Computed values

| Formula | Symmetry | Case | Functional | Remark | Lowest stable charge state [e] |
|---|---|---|---|---|---|
| 2H-MoS2 | P63/mmc | interstitial Ta | r2SCAN+rVV10 with HSE06 band edges | a lower state may be missing; a further charge may be stable | 0.00 |
| zinc-blende gallium monophosphide | F-43m | As replacing Ga | HSE06 hybrid DFT | a charge may not be stable | -1 |
| ScAl7N8 | Cm | interstitial O, an ordered alloy | DD-RSH-CAM | a lower state may be missing; this method missed its lab check | -2 |
| hexagonal lanthanum sesquioxide | - | vanadium replacing La | r2SCAN with HSE06 band edges | a charge may not be stable; a further charge may be stable; this method missed its lab check | -4 |
| β-Si3N4 | P63/m | Au on Si's site | DD-RSH-CAM | - | -3 |
| CuAu-ordered Ga<sub>0.5</sub>Al<sub>0.5</sub>As | - | W interstitial, ordered phase of the alloy | DD-RSH-CAM | a lower state may be missing; this method missed its lab check | 0.00 |
| ZrO2 | Pca21 | interstitial F | r2SCAN with HSE06 band edges | a lower state may be missing; a further charge may be stable | -1 |
| 4H-carborundum | - | Ge replacing C, Wyckoff 2b site, 4-fold coordinated by Si, mean neighbour distance 1.88 Å | DD-RSH-CAM | - | 0.00 |
| h-BN | P63/mmc | Ti on B's site | DD-RSH-CAM | a charge may not be stable; this method missed its lab check | -2 |
| zinc-blende aluminum monophosphide | F-43m | C replacing Al | HSE06 hybrid DFT | a lower state may be missing; a charge may not be stable; a further charge may be stable; this method missed its lab check | -1 |
| zinc-blende ZnSe | - | As interstitial | r2SCAN with HSE06 band edges | a lower state may be missing; a further charge may be stable | -1 |
| orthorhombic hafnium(IV) oxide (HfO<sub>2</sub>) | Pca2<sub>1</sub> | Ir replacing Hf | r2SCAN with HSE06 band edges | - | -3 |
| diamond cubic Si | Fd-3m | K on Si's site | HSE06 hybrid DFT | a further charge may be stable | -1 |
| ferroelectric LiNbO3 | R3c | interstitial H | DD-RSH-CAM | a lower state may be missing; the carriers may be the host's own; a charge may not be stable; not checked against measurements | -1 |
| β-Ga2O3 | C2/m | interstitial Cu | DD-RSH-CAM | a lower state may be missing; a further charge may be stable; this method missed its lab check | 0.00 |
| zinc-blende indium monophosphide | F-43m | Ru interstitial | HSE06 hybrid DFT | a lower state may be missing; this method missed its lab check | 0.00 |
| alpha-quartz germanium(IV) oxide | P3<sub>1</sub>21 | Cu interstitial | DD-RSH-CAM | a lower state may be missing; a further charge may be stable; this method missed its lab check | 0.00 |
| alpha-aluminium trifluoride | R-3c | Mg interstitial | DD-RSH-CAM | a further charge may be stable; a lower state may be missing; the guest may have taken a host atom's site; this method missed its lab check | 0.00 |
| 2H-molybdenum(IV) telluride | - | Sn replacing Te | HSE06 hybrid DFT | a charge may not be stable | -2 |
| cristobalite-like germanium(IV) selenide | I-42d | N replacing Se | DD-RSH-CAM | a lower state may be missing; a further charge may be stable; this method missed its lab check | -1 |
| InAl7N8 | Cm | Sb on Al's site, an ordered alloy, on the 2a site with 4 N neighbours at a mean 1.91 Å | r2SCAN with HSE06 band edges | a charge may not be stable | -1 |
| 2H-aluminium nitride | - | Ag interstitial | DD-RSH-CAM | a lower state may be missing; this method missed its lab check | -1 |
| cubic aluminium antimonide (AlSb) | F-43m | Cu interstitial | HSE06 hybrid DFT | a lower state may be missing; the guest may have taken a host atom's site; a further charge may be stable; this method missed its lab check | -1 |
| corundum (aluminum(III) oxide) | - | Pt replacing Al | DD-RSH-CAM | a further charge may be stable | -3 |
| rhombohedral IGZO (ZnInGaO<sub>4</sub>) | R3m | Rh replacing In | HSE06 hybrid DFT | - | 0.00 |
| germanium-I | - | Se at a substitutional site | DD-RSH-CAM | a further charge may be stable; this method missed its lab check | 0.00 |
| monoclinic Al<sub>7</sub>BN<sub>8</sub> | Cm | O interstitial, ordered phase of the alloy | DD-RSH-CAM | a lower state may be missing; this method missed its lab check | -2 |
| ferroelectric LiTaO3 | R3c | interstitial Mo | r2SCAN with HSE06 band edges | a lower state may be missing; a further charge may be stable | 0.00 |
| zinc-blende gallium monoarsenide | - | Ru interstitial | HSE06 hybrid DFT | a lower state may be missing; this method missed its lab check | 0.00 |
| GaAl7N8 | Cm | Mo on Ga's site, an ordered alloy | HSE06 hybrid DFT | a charge may not be stable | -2 |
| α-diarsenic tritelluride | C2/m | C interstitial | HSE06 hybrid DFT | a further charge may be stable; a lower state may be missing; this method missed its lab check | 0.00 |
| In4AsP3 | P-43m | interstitial W, an ordered alloy | r2SCAN+rVV10 with HSE06 band edges | a lower state may be missing; a further charge may be stable | 0.00 |